Computed values

Calculations on the (110) surface of RhPdZnGa (P4mm) (8.6 Å film) with HSE06 yield a calculated energy gap of 0.0 eV.

Calculations on substitutional In on the Ge site in Ti2TaGe (No. 123) (site fraction 1/8) with MACE-MPA-0 (machine-learned potential) yield a substitutional energy of 1.2 eV.

Calculations on Mg2Zn4S3Se3 (Pm) with HISS yield a calculated largest energy gap near the Fermi level of 3.405 eV and a calculated energy of the lowest unoccupied state relative to the highest occupied state of 3.405 eV.

Calculations on HfTiAuCu(110) surface (No. 99) (6.9 Å thick) with LDA yield a work function of 4.1 eV.

With r2SCAN, we obtain for Hf2MnIr2NiAl2 (No. 115) a lattice parameter along the a axis of 4.358 Å, a lattice parameter c of 6.206 Å, a density of 12.81 g/cm3, a ⟨d_NN⟩ of 2.661 Å and a Ni–neighbour distance averaged over the 8 closest atoms of 2.692 Å.

Calculations on Ba2PbRuO6 (No. 87) with r2SCAN yield a density of states N(E) averaged over approximately E_F ± 0.4 eV of 0.138 states/eV per atom, a spin polarisation of the electronic states near the Fermi level of 2.64 % and a max. atomic spin moment m_s of 1.839 Bohr magnetons.

Calculations on Sr3In4Al2(010) surface (No. 12) (9.7 Å thick) with PBEsol yield a surface energy σ of 0.8 J/m².

With BEEF-vdW, we obtain for substitutional Y on the Ca site in calcium hexafluorotitanate (No. 12) (site fraction 1/4) a net spin magnetisation per cell of 1 Bohr magnetons and a max. atomic spin moment m_s of 0.350 Bohr magnetons.